Simulation summary

With DFT-r2SCAN, we obtain for half-Heusler NiZnSb a maximum phonon energy of 28 meV. With DFT-r2SCAN, we obtain for MgPd6Bi (P4/mmm, no. 123) a maximum phonon energy of 30 meV. With DFT-r2SCAN, we obtain for rammelsbergite (NiAs2) a maximum phonon energy of 36 meV. Calculations on B2 TiBe with DFT-r2SCAN yield a maximum phonon energy of 68 meV. Calculations on SrRu2P2 (I4/mmm) with DFT-r2SCAN yield a maximum phonon energy of 51 meV. Calculations on delta-NiIn (Pm-3m, no. 221) with DFT-r2SCAN yield a maximum phonon energy of 25 meV.